| crystal | method | minimum adsorbate–surface Ta–N distance [angstrom] | shortest Ta_ads–Ta_surf distance [angstrom] | minimum adsorbate–surface Cl–Ta distance [angstrom] | minimum adsorbate–surface N–Ta distance [angstrom] | max. Ta-Cl bond length (adsorbate) [angstrom] | Cl–H bond length in the adsorbate [angstrom] |
|---|---|---|---|---|---|---|---|
| adsorbed Ta(HCl)(NH)Cl₄ species on the N-terminated (10-11) facet of ε-phase TaN | rev-vdW-DF2 | 1.94 | 3.00 | 2.50 | 2.25 | 2.84 | 1.32 |